DFT results

a-InGaZnO₄ (cooling rate 3 K/ps), O atom (bonded to 2 In and 1 Ga; to 2 In and 2 Ga without the defect; 2.38 Å from the defect) at an O vacancy (charge +2; the missing O was bonded to 2 In, 1 Ga and 1 Zn; nearest metals Zn at 2.0 Å, In at 2.4 Å, Ga at 2.6 Å, In at 2.8 Å and Zn at 3.2 Å) by r2SCAN meta-GGA (remark: not checked against measurements; a learned potential made the glass; without the cell's charged background, about 0.2 eV higher per unit of positive charge; with the core hole its sign may differ) => initial-state O 1s core-level binding energy shift relative to the O average in the defect-free film -0.12 eV, O 1s binding energy shift in the initial-state approximation, relative to the same atom without the defect -0.30 eV